First-principles data

Formula  Symmetry  Case  Theory  Result
Y2GaAl4Si  Amm2  -0.75% biaxial strain in the (001) plane  LDA  computed band-gap energy 0.0 eV
Cu5Ir  Amm2  -  PBEsol  E_f 0.1 eV atom⁻¹